{"compound": "Si4O5N2 on Si(001)", "system": "model's only Si atom bonded to three Si and one N in the Si in a stack", "method": "PBEsol on HSE06 geometries", "remark": "atoms' shifts narrowly missed their lab check; one small model of the interface; the frozen core made Si's shifts 12% too large in test molecules", "initial-state Si 2p binding-energy shift (relative to the mean line inside the Si) [eV]": -0.31}
{"compound": "nitrided SiO2/4H-SiC (polar faces)", "system": "model's only Si atom bonded to three N and one C in the 4H-SiC in a stack", "method": "PBEsol on HSE06 geometries", "remark": "atoms' shifts narrowly missed their lab check; one small model of the interface; the frozen core made Si's shifts 12% too large in test molecules", "initial-state Si 2p binding-energy shift (relative to the mean line inside the 4H-SiC) [eV]": 1.24}
{"compound": "Si0.5Ge0.5(001)/SiO2 heterostructure with the Si0.5Ge0.5 epitaxially strained to Si", "system": "model's only Si atom bonded to two O and two Si in the Si0.5Ge0.5 in a stack", "method": "PBEsol on HSE06 geometries", "remark": "atoms' shifts narrowly missed their lab check; one small model of the interface; the alloy is an ordered stand-in; the frozen core made Si's shifts 12% too large in test molecules", "initial-state Si 2p binding-energy shift (relative to the mean line inside the Si0.5Ge0.5) [eV]": 0.73}
{"compound": "nitrided SiO2 on Si(001)", "system": "model's only Si atom bonded to three O and one Si in the Si in a stack", "method": "PBEsol on HSE06 geometries", "remark": "atoms' shifts narrowly missed their lab check; one small model of the interface; the frozen core made Si's shifts 12% too large in test molecules", "initial-state Si 2p binding-energy shift (relative to the mean line inside the Si) [eV]": 1.19}
{"compound": "Si0.75Ge0.25(110)/SiO2 heterostructure with the Si0.75Ge0.25 epitaxially strained to Si", "system": "model's only Si atom bonded to three Ge and one Si in the Si0.75Ge0.25 in a stack", "method": "PBEsol on HSE06 geometries", "remark": "atoms' shifts narrowly missed their lab check; one small model of the interface; the frozen core made Si's shifts 12% too large in test molecules", "initial-state Si 2p binding-energy shift (relative to the mean line inside the Si0.75Ge0.25) [eV]": 0.07}